DFT results

| Crystal | Symmetry | Case | Method | Remark | Total spin magnetic moment of the cell [μ_B] | Largest atomic spin magnetic moment [μ_B] |
|---|---|---|---|---|---|---|
| GeSi3O8 | C2 | Al substituting for Si (site 2 of 2), 1 in 6 | GGA-PBE | - | 1 | 0.156 |
| GaAl$_{3}$N$_{4}$ | P$\bar{4}$3m | substitutional silicon on the nitrogen site ($\mathrm{Si_{N}}$), 1 in 16 | GGA-PBEsol | - | 1 | 0.195 |
| HgZnO$_{2}$ | P3m1 | substitutional nitrogen on the oxygen site ($\mathrm{N_{O}}$) (4-fold site), 1 in 18 | WC | - | 1.014 | 0.179 |
| BeZnO$_{2}$ | P3m1 | substitutional indium on the zinc site ($\mathrm{In_{Zn}}$) (site 2 of 3), 11.1% In | GGA-PBE | doubtful | 0.124 | 0.010 |
| In$_{4}$Sb$_{3}$As | P$\bar{4}$3m | neutral vacant indium site ($\mathrm{Vac_{In}}$), 32-atom cell | GGA-PBE | doubtful: the moment doesn't fit the electron count, so bands are partly filled on this k-mesh | 1.147 | 0.073 |
| AlGaMgO$_{4}$ | R3m | substitutional nitrogen on the oxygen site ($\mathrm{N_{O}}$) (next to 1 Ga and 3 Mg), 25% N | LDA | - | 1 | 0.913 |
| KNa$_{3}$I$_{4}$ | Pm$\bar{3}$m | substitutional sulfur on the iodine site ($\mathrm{S_{I}}$) (next to 6 Na), 1 in 16 | LDA | - | 0.996 | 0.326 |
| HfTi$_{3}$O$_{8}$ | Cm | substitutional nitrogen on the oxygen site ($\mathrm{N_{O}}$) (site 1 of 8), 1 in 24 | GGA-PBEsol | - | 1 | 0.457 |
| zinc-blende SiGe | - | neutral vacant germanium site ($\mathrm{Vac_{Ge}}$), 54-atom cell | optB88-vdW | doubtful | 0.191 | 0.027 |
| 4H-germanium carbide | - | substitutional aluminum on the germanium site ($\mathrm{Al_{Ge}}$) (site 2 of 2), under -2% of biaxial strain in the (0001) plane, 1 in 16 | LDA | doubtful | 0.089 | 0.021 |
| KBe$_{2}$BO$_{3}$F$_{2}$ | R32 | substitutional arsenic on the oxygen site ($\mathrm{As_{O}}$), 1 in 12 | TPSS | - | 1 | 0.379 |
| wurtzite ZnTe | P63mc | Bi substituting for Te, 1 in 18 | r²SCAN | doubtful | 0.500 | 0.065 |
| AuCrO$_{2}$ | R$\bar{3}$m | neutral vacant oxygen site ($\mathrm{Vac_{O}}$), 28-atom cell | GGA-PBE | - | 21 | 2.852 |
| GaAlB$_{2}$N$_{4}$ | Amm2 | neutral vacant nitrogen site ($\mathrm{Vac_{N}}$) (next to 2 B), 32-atom cell | r²SCAN | - | 0.999 | 0.173 |
| Al3GaP4 | P-43m | neutral Al vacancy, 32-atom cell | r2SCAN+D4 | doubtful | 3 | 0.305 |
| Ge$_{3}$Si$_{3}$N$_{8}$ | C2 | substitutional indium on the silicon site ($\mathrm{In_{Si}}$) (site 1 of 2), 1 in 6 | LDA | - | 1 | 0.152 |